DFT results

an As vacancy with added 2 H near the interface of Al2O3 on As-terminated In0.5Ga0.5As(001) (1.1 Å into the In0.5Ga0.5As from interface 1, the upper As-terminated (001) face of In0.5Ga0.5As against Al2O3) was studied in hybrid DFT (HSE06) (remark: one site in one model; not checked against measurements), where its binding energy (positive if bound) relative to 2 separate atoms of interstitial H 9.1 Å into the In0.5Ga0.5As (Fermi level at the VBM of In0.5Ga0.5As) equals 1.27 eV, its binding energy (positive if bound) relative to 2 separate atoms of interstitial H 9.1 Å into the In0.5Ga0.5As (Fermi level at mid-gap of In0.5Ga0.5As) equals 2.12 eV and its binding energy (positive if bound) relative to 2 separate atoms of interstitial H 9.1 Å into the In0.5Ga0.5As (Fermi level at the CBM of In0.5Ga0.5As) equals 2.64 eV.